According to DD-PBE0, NaGaSnO4 (I-4) has a theoretical E_gap of 5.35 eV. According to PET-MAD-S 1.6 (machine-learned potential), ordered Ba0.25Sr0.75O (No. 221) (pressurized to 8 GPa) has an average lattice thermal conductivity at 300 K of 7.132 W/m·K and a lattice thermal conductivity (κ_xx + κ_yy + κ_zz)/3 at 300 K with one isotope per element of 7.153 W/m·K. According to r2SCAN+rVV10, C49 ZrSi2 has a density of states N(E) averaged over approximately E_F ± 0.2 eV of 0.228 states/eV per atom. At the SOGGA11 level, Hf4TaNbC6 (C2/m) shows a density of states N(E) averaged over approximately E_F ± 0.4 eV of 0.237 states/eV per atom. At the r2SCAN meta-GGA level, K4H2O2BrCl (No. 6) (remark: doubtful) shows a reciprocal of the direction-averaged inverse hole effective mass of 3.609 m0. According to HSE06+D3(BJ), ordered Sn0.75Ge0.25S0.5Se1.5 (No. 156) (under uniaxial strain of -1.2% in the [1-100] direction) has a theoretical lowest direct bandgap of 1.085 eV. According to DFT (PBEsol), Ta4N2PAs (No. 187) has a calculated density of 13.29 g cm⁻³, a ⟨d_NN⟩ of 2.282 Å, a unit-cell edge length a of 3.258 Å, a c-axis lattice parameter of 11.66 Å and an average distance from the Ta site to its 3 nearest neighbors of 2.183 Å. At the HSE06 hybrid DFT level, HfTi2Ag3 (No. 123) shows a min. optical phonon freq. at Γ (imag. as negative) of 61.15 cm^-1.